First-principles data

[PBEsol] N interstitial in a stack of monoclinic ZrO₂(010) between two TiN(001) electrodes with 5.5 more O per nm², distance to the outermost electrode plane 0.7 Å, interface 1, sheet density 9.2×10¹³ cm⁻² (remark: one site in one model; includes a wider rearrangement of the stack; another form of the defect shifts it differently; only its sign was checked against measurements): electron Schottky barrier shift (positive if the effective work function rises) = 0.10 eV
[PBEsol] F-substituted N site in an a-HfO₂ stack with TiN(001) electrodes on both sides and 5.2 more O per square nanometre, interface 1, electrode-side interfacial plane, coordination 1 Hf + 5 Ti, 8.6×10^13 cm^-2 (remark: one site in one model; includes another atom's leaving its site; another form of the defect shifts it differently; includes a wider rearrangement of the stack; only its sign was checked against measurements): electron Schottky barrier shift (positive if the effective work function rises) = -0.36 eV